Calculated properties

CsKAuH3 (P63/mmc); r2SCAN; computed minimum vertical band gap in the presence of SOC 2.77 eV
AgSb2 (P21/c); r²SCAN+rVV10; computed minimum vertical band gap in the presence of SOC 0.74 eV
CaBi2O9P2 (Pnma); r2SCAN; computed minimum vertical band gap in the presence of SOC 2.61 eV
Bi3KO4Cl2 (Cmcm); r2SCAN; computed minimum vertical band gap in the presence of SOC 2.83 eV
GeTe (Cmcm); r²SCAN+rVV10; computed minimum vertical band gap in the presence of SOC 0.47 eV
GaPd2Zr2Sb (I-42d); r2SCAN; computed minimum vertical band gap in the presence of SOC 0.62 eV
Rb6IBr2Cl3 (C2/m); r²SCAN+rVV10; computed minimum vertical band gap in the presence of SOC 4.22 eV
AcCdKCl6 (P-31c); r²SCAN+rVV10; computed minimum vertical band gap in the presence of SOC 5.00 eV
RaAuO2 (C2/m); r2SCAN; computed minimum vertical band gap in the presence of SOC 1.62 eV
Rb2TeCl2F4 (I4/mmm); r²SCAN+rVV10; computed minimum vertical band gap in the presence of SOC 3.13 eV
AuK4Br2Cl (P2/m); r²SCAN+rVV10; computed minimum vertical band gap in the presence of SOC 3.45 eV
SrGeI4 (C2/m); r²SCAN+rVV10; computed minimum vertical band gap in the presence of SOC 2.60 eV
HgBaI4 (I41/amd); r²SCAN+rVV10; computed minimum vertical band gap in the presence of SOC 1.76 eV
Pb2TlBr5 (I4/mcm); r²SCAN+rVV10; computed minimum vertical band gap in the presence of SOC 2.80 eV
ZnPbTl2F6 (R-3); r2SCAN; computed minimum vertical band gap in the presence of SOC 3.67 eV
Rb4CsI5 (R-3m); r²SCAN+rVV10; computed minimum vertical band gap in the presence of SOC 4.11 eV
AuK4BrCl2 (P2/m); r²SCAN+rVV10; computed minimum vertical band gap in the presence of SOC 3.37 eV
NH5SnPO4F (Pnma); r²SCAN+rVV10; computed minimum vertical band gap in the presence of SOC 3.47 eV
NbK3Te2S2 (Fmm2); r²SCAN+rVV10; computed minimum vertical band gap in the presence of SOC 1.53 eV
TaSc2LiO6 (R3); r2SCAN; computed minimum vertical band gap in the presence of SOC 4.74 eV
LiTlScBr5 (C2/c); r²SCAN+rVV10; computed minimum vertical band gap in the presence of SOC 2.88 eV
Al2MgBa2Sb4 (C2/m); r²SCAN+rVV10; computed minimum vertical band gap in the presence of SOC 0.38 eV
SnCs2Se4 (C2/m); r²SCAN+rVV10; computed minimum vertical band gap in the presence of SOC 1.81 eV
Pb2Zn2Rb3Cs (Pm); r2SCAN; computed minimum vertical band gap in the presence of SOC 0.64 eV